First-principles data

| Crystal | Space group | Theory | net magnetization [μB/atom] |
|---|---|---|---|
| Mg₂Ti₃ | R3̄m | DFT (PBEsol) | 0.39 |
| MnSe₂V | P4̄m2 | vdW-DF-C09 | 0.00 |